Computed values

amorphous In-Zn oxide (In:Zn = 1:3), O atom (of a hydroxyl; neighbours Zn at 1.99 Å (which has 4 O), In at 2.22 Å (4 O), Zn at 2.42 Å (5 O); H at 0.978 Å; 0.98 Å from the defect) at interstitial H (charge -1; as a hydroxyl; nearest metals Zn at 2.5 Å, In at 2.5 Å, Zn at 2.6 Å, In at 2.7 Å and Zn at 2.7 Å); r²SCAN (remark: such values missed their lab check; a learned potential made the glass; it may ionize in a larger cell; metals trap two of the electrons, and in HSE06 such forms are almost never as stable as charge +1); NQCC C_Q for ¹⁷O: -4.90 MHz; asymmetry η_Q of the quadrupole coupling tensor: 0.72